compound & space group & functional & calculated energy gap [eV] \\
\hline
BiY3O6 & Ia-3 & DD-RSH-CAM with spin-orbit coupling & 4.10 \\
Sc3Si2S & Pmma & DFT-r2SCAN & 0.00 \\
AlLiCs2As2 & Pmma & optB86b-vdW & 0.00 \\
Bi2SnO4 & I4/mmm & optB86b-vdW & 0.00 \\